Compound  Case  Functional  pre-reaction HOMO level of the slab relative to E_vac [eV]  Slab ε_LUMO referenced to the vacuum level (before reaction) [eV]  Energy of the slab's highest occupied state with respect to vacuum after reaction and desorption of any gaseous byproduct [eV]  Slab ε_LUMO referenced to the vacuum level (after the step, any evolved gas removed) [eV]
α-cristobalite SiO2(101) surface with 4.9 single silanol groups/nm²  reaction O-H* + Al2Me6 → O-Al2Me5* + CH4 (first ligand exchange), A_cell = 1.63 nm²  r2SCAN+rVV10  -8.31  -1.60  -6.22  -1.53